DFT results

Calculations on Te on O's site in wurtzite ZnO (P63mc) (net spin 0 μB at charge +6 and 1 μB at charge +5) with DD-r2SCAN (remark: the same atoms are lower as another defect; it has rearranged away from the named sites; one charge is never the lowest (negative U); an unsure charge correction; such values missed their lab check) yield a relaxation energy in charge state +6, from the equilibrium geometry of charge state +5 of 2.45 eV.
With DFT-r2SCAN, we obtain for As on Si's site next to As on Si's site in diamond cubic Si (Fd-3m) (net spin 0 μB at charge +2 and 1 μB at charge +1) (remark: the pair isn't bound at some charges; such values missed their lab check) a relaxation energy in charge state +2, from the equilibrium geometry of charge state +1 of 0.18 eV, a S$_{HR}$ in charge state +2, from the geometry of charge state +1 of 7.6, an effective phonon energy ħΩ in charge state +2, along the +2/+1 configuration coordinate of 24 meV, a relaxation energy in charge state +1, from the equilibrium geometry of charge state +2 of 0.14 eV, a S$_{HR}$ in charge state +1, from the geometry of charge state +2 of 7.0 and an effective phonon energy ħΩ in charge state +1, along the +2/+1 configuration coordinate of 20 meV.
With HISS, we obtain for the vacancy–titanium complex (Vac$_{\mathrm{N}}$–Ti$_{\mathrm{Si}}$) in β-Si$_{3}$N$_{4}$ (P6$_{3}$/m) (on the N site with 3 Si neighbours at a mean 1.74 Å, net spin 0 μB at charge -1 and 1 μB at charge -2, in a metastable form at charge -1) (remark: such values missed their lab check) a relaxation energy in charge state -1, from the equilibrium geometry of charge state -2 of 0.64 eV, a S$_{HR}$ in charge state -1, from the geometry of charge state -2 of 8.0, an effective phonon energy ħΩ in charge state -1, along the -1/-2 configuration coordinate of 67 meV, a relaxation energy in charge state -2, from the equilibrium geometry of charge state -1 of 0.63 eV, a S$_{HR}$ in charge state -2, from the geometry of charge state -1 of 8.1 and an effective phonon energy ħΩ in charge state -2, along the -1/-2 configuration coordinate of 64 meV.
With DFT-r2SCAN, we obtain for the vacancy–phosphorus complex (Vac$_{\mathrm{Ga}}$–P$_{\mathrm{N}}$) in wurtzite GaN (P6$_{3}$mc) (net spin 1 μB at charge 0 and 0 μB at charge -1) (remark: the same atoms are lower as another defect; it has rearranged away from the named sites; one charge would lose its carrier to a band; such values missed their lab check) a relaxation energy in charge state 0, from the equilibrium geometry of charge state -1 of 1.93 eV.
With DFT-r2SCAN, we obtain for a gold dopant on an aluminum site in sapphire (Al$_{2}$O$_{3}$) (net spin 1 μB at charge +1 and 2 μB at charge 0) (remark: such values missed their lab check) a relaxation energy in charge state +1, from the equilibrium geometry of charge state 0 of 1.14 eV, a S$_{HR}$ in charge state +1, from the geometry of charge state 0 of 19, an effective phonon energy ħΩ in charge state +1, along the +1/0 configuration coordinate of 47 meV, a relaxation energy in charge state 0, from the equilibrium geometry of charge state +1 of 1.35 eV, a S$_{HR}$ in charge state 0, from the geometry of charge state +1 of 24 and an effective phonon energy ħΩ in charge state 0, along the +1/0 configuration coordinate of 47 meV.